Simulation summary

r2SCAN+U fit to orders, mean field run on MoF3 (Pm-3m, no. 221), transition: Néel finished: mean-field Néel temperature T_N from energy mapping = 355 K